With DFT-LDA, we obtain for a neutral vacancy on the Se sublattice (V_Se) (site 3 of 3) in trigonal Ge₂SSe (P3m1, no. 156) (48-atom cell, μi = μi(pure element)) (remark: doubtful: it includes the strain energy of another functional's geometry) a formation energy of 2.53 eV.
Calculations on BaLa3 (P4/mmm) with r2SCAN meta-GGA yield a unit cell dimension a of 3.822 Å, a lattice constant c of 11.44 Å, a density of 5.507 g/cm³, a mean distance to the closest neighbouring atom of 3.692 Å and a min. internuclear distance of 3.648 Å.
With OFR2, we obtain for tetragonal uranium molybdenum tungsten nitride U₂MoWN₈ (I4/mmm, no. 139) a calculated electronic band gap of 0.00 eV.
With SCAN+rVV10, we obtain for the neutral La self-interstitial (Laᵢ) in hexagonal lanthanum chromium aluminum sulfide La₃CrAlS₇ (P6₃, no. 173) (24-site supercell) a total spin moment ms of the cell of 9 μB and a highest spin moment of any atom of 3.952 μB.
With HSE06 hybrid DFT, we obtain for tetragonal hafnium vanadium nitride Hf₄VN₄ (I4/m, no. 87) (remark: doubtful: it includes the strain energy of another functional's geometry) a formation energy from the elements of -1.50 eV per atom.
With r2SCAN meta-GGA, we obtain for a neutral vacancy on the Al sublattice (V_Al) in orthorhombic indium gallium aluminum nitride InGa₃AlN₅ (Imm2, no. 44) (50-site supercell) a total spin moment ms of the cell of 3 μB and a highest spin moment of any atom of 0.602 μB.
Calculations on a (10-11) slab of rhombohedral intermetallic Pd₂AuSn₄ (R-3m, no. 166) (slab thickness = 11.2 Å) with r2SCAN meta-GGA yield a mean distance to the closest neighbouring atom of 2.724 Å, a distance between the top and bottom atomic planes of the slab of 9.619 Å and a min. internuclear distance of 2.671 Å.
With rVV10, we obtain for P replacing Se (P_Se) (site 4 of 4) in orthorhombic tungsten rhenium selenide W₃ReSe₈ (Imm2, no. 44) (site fraction 1/16) an energy of substitution of -0.09 eV.
Calculations on monoclinic Al₃B₅N₅P₃ (Cm, no. 8) with HSEsol yield a calculated electronic band gap of 1.50 eV.
With HSE06 hybrid DFT, we obtain for monoclinic tantalum niobium telluride Ta₂Nb₃Te₄ (Cm, no. 8) a formation energy from the elements of -0.41 eV per atom.
With MACE-MPA-0 (machine-learned potential), we obtain for the (11-20) surface of RuCo2Ni2Al5 (Cm) (6.1 Å film) a surface energy of 1.81 J/m2.
Calculations on Ba3AuGa (Fmmm) with r2SCAN meta-GGA yield a unit cell dimension a of 7.577 Å, a lattice constant b of 10.16 Å and a lattice constant c of 18.83 Å.
With r2SCAN+SOC, we obtain for cubic molybdenum gallium silicide Mo₆GaSi (Pm-3, no. 200) an average DOS within approximately ±0.4 eV of the Fermi level of 0.447 states/eV per atom.
With HSE06 hybrid DFT, we obtain for a neutral Au vacancy (14-fold site) in CaAu6Ge2 (P4/mmm) (36-atom cell) an average DOS within approximately ±0.4 eV of the Fermi level of 0.265 states/eV per atom.
With r2SCAN meta-GGA, we obtain for a (010) slab of monoclinic barium gallium tin antimonide BaGaSnSb₃ (P2₁/m, no. 11) (slab thickness = 4.5 Å) (remark: doubtful: it includes the strain energy of another functional's geometry) a surface energy of 0.24 J/m2.
With r2SCAN+rVV10, we obtain for monoclinic Sn₂TeSeO₁₀ (C2, no. 5) an alloy formation enthalpy from the C2/c parent compounds SnSeO₅ and SnTeO₅ of 7.970 meV per atom.
Calculations on Pt substituting for Sn in A15 Nb3Sn (Pm-3n) (1 in 8) with r2SCAN meta-GGA yield a unit cell dimension a of 5.286 Å, a ⟨dNN⟩ (dopant site, 12-fold coordination) of 2.917 Å and a lattice volume change on a per-atom basis of -1.026 %.
Calculations on a two-dimensional crystal of zirconium titanium telluride Zr₃TiTe₈ with r2SCAN meta-GGA yield a unit cell dimension a of 7.943 Å and a thickness between the outermost atoms of 3.570 Å.
With HISS, we obtain for a (110) slab of monoclinic thallium bismuth telluride Tl₅BiTe₄ (C2/m, no. 12) (slab thickness = 8.8 Å) (remark: doubtful: it includes the strain energy of another functional's geometry) a surface energy of 0.19 J/m2.
With r2SCAN meta-GGA, we obtain for triclinic Hf₈Zr₂C₇N (P1, no. 1) (short dopant–dopant distance) an average DOS within approximately ±0.4 eV of the Fermi level of 0.286 states/eV per atom.
With r2SCAN meta-GGA, we obtain for Ga replacing Cd (Ga_Cd) in tetragonal yttrium cadmium germanide Y₂CdGe₂ (P4/mbm, no. 127) (site fraction 1/6) an energy of substitution of 0.17 eV.
With HSE06 hybrid DFT, we obtain for Tl replacing Sn (Tl_Sn) in monoclinic tin gallium fluoride SnGaF₅ (C2/c, no. 15) (site fraction 1/4) (remark: doubtful: it includes the strain energy of another functional's geometry) an energy of substitution of 1.65 eV.
Calculations on WPt2Cu (P4/mmm) with EAM (force field) yield a bulk modulus B0 of 188 GPa.
Calculations on a (010) slab of monoclinic LaTaN₂O (P2₁/m, no. 11) (slab thickness = 5.8 Å) with r2SCAN meta-GGA yield a surface energy of 1.16 J/m2.